Simulation summary

Task: estimate the vdW-DF result for VWS2Se2 (P-6m2) (on the lattice of TaWS2Se2).
Answer: density of states within about 0.2 eV of the Fermi energy 0.324 states/eV per atom, spin polarisation near the Fermi level -53.59 % and maximum local spin moment 0.777 μB

Task: estimate the rSCAN result for CaZnSSe (P3m1).
Answer: average volume per atom 26.6 Å^3/atom

When Ni2Ge (P63/mmc) is measured, a = 3.96 Å (NiAs type).
Q: What does PBEsol give for dinickel germanide (Ni2Ge) (P63/mmc)?
A: The mass per unit volume is 9.201 g/cm^3, the mean nearest-neighbor separation is 2.365 Å, the lattice parameter a is 3.974 Å, the length of lattice vector c is 5.014 Å and the mean radius of the first coordination shell around the nickel site is 2.559 Å.

Task: estimate the PET-OMat-S (machine-learned potential) result for BaSr2S3 (barium strontium sulfide) (P-3m1).
Answer: average volume per atom 29.7 Å^3/atom